Computed values

Calculations on PdPtIn [P2_1/m, no. 11] with r2SCAN yield a reflectivity (450 nm) of 48 %, a reflectivity (550 nm) of 55 %, a reflectivity (633 nm) of 59 % and a reflectivity (650 nm) of 60 %. Calculations on CrSnSeF2 [P4/mmm, no. 123] with r2SCAN yield a reflectivity (450 nm) of 47 %, a reflectivity (550 nm) of 49 %, a reflectivity (633 nm) of 48 % and a reflectivity (650 nm) of 48 %. With r2SCAN, we obtain for AgCoSe2 [P2_1/m, no. 11] a reflectivity (450 nm) of 37 %, a reflectivity (550 nm) of 46 %, a reflectivity (633 nm) of 44 % and a reflectivity (650 nm) of 44 %. Calculations on Ni2ZnGe [P4/mmm, no. 123] with r2SCAN yield a reflectivity (450 nm) of 36 %, a reflectivity (550 nm) of 46 %, a reflectivity (633 nm) of 53 % and a reflectivity (650 nm) of 54 %. Calculations on Ba2Al [I4/mmm, no. 139] with r2SCAN+rVV10 yield a reflectivity (450 nm) of 45 %, a reflectivity (550 nm) of 55 %, a reflectivity (633 nm) of 53 % and a reflectivity (650 nm) of 52 %. With r2SCAN, we obtain for CuAgGa4 [P4/mmm, no. 123] a reflectivity (450 nm) of 79 %, a reflectivity (550 nm) of 76 %, a reflectivity (633 nm) of 72 % and a reflectivity (650 nm) of 71 %. Calculations on ZnMnN [R3m, no. 160] with r2SCAN yield a reflectivity (450 nm) of 44 %, a reflectivity (550 nm) of 44 %, a reflectivity (633 nm) of 45 % and a reflectivity (650 nm) of 45 %. With r2SCAN, we obtain for Ti2Rh9Pd [P4/mmm, no. 123] a reflectivity (450 nm) of 68 %, a reflectivity (550 nm) of 70 %, a reflectivity (633 nm) of 71 % and a reflectivity (650 nm) of 70 %. Calculations on Ti2VW [F-43m] with r2SCAN yield a reflectivity (450 nm) of 50 %, a reflectivity (550 nm) of 51 %, a reflectivity (633 nm) of 54 % and a reflectivity (650 nm) of 55 %. With r2SCAN, we obtain for LiPtBe4 [F-43m, no. 216] a reflectivity (450 nm) of 40 %, a reflectivity (550 nm) of 36 %, a reflectivity (633 nm) of 34 % and a reflectivity (650 nm) of 35 %. With r2SCAN, we obtain for La5CuZn4 [P4/mmm, no. 123] a reflectivity (450 nm) of 64 %, a reflectivity (550 nm) of 61 %, a reflectivity (633 nm) of 57 % and a reflectivity (650 nm) of 57 %. With r2SCAN, we obtain for Hf2Ru5B4 [Pbam, no. 55] a reflectivity (450 nm) of 49 %, a reflectivity (550 nm) of 49 %, a reflectivity (633 nm) of 49 % and a reflectivity (650 nm) of 49 %. With r2SCAN, we obtain for MgAu4Zn2 [I4/mmm] a reflectivity (450 nm) of 72 %, a reflectivity (550 nm) of 80 %, a reflectivity (633 nm) of 81 % and a reflectivity (650 nm) of 81 %. Calculations on Cu7Ge3 [C2/m, no. 12] with r2SCAN yield a reflectivity (450 nm) of 61 %, a reflectivity (550 nm) of 68 %, a reflectivity (633 nm) of 72 % and a reflectivity (650 nm) of 73 %. With r2SCAN, we obtain for Nb2NiRh [P4/mmm, no. 123] a reflectivity (450 nm) of 57 %, a reflectivity (550 nm) of 65 %, a reflectivity (633 nm) of 68 % and a reflectivity (650 nm) of 68 %. With r2SCAN, we obtain for Ni2ZnAl [Fm-3m] a reflectivity (450 nm) of 36 %, a reflectivity (550 nm) of 50 %, a reflectivity (633 nm) of 57 % and a reflectivity (650 nm) of 58 %.